Simulation summary

1. Heusler ScPd2In(110), 4.6 Å film: vdW-DF3-opt1 (remark: doubtful: it includes the strain energy of another functional's geometry) surface energy 1.34 J/m²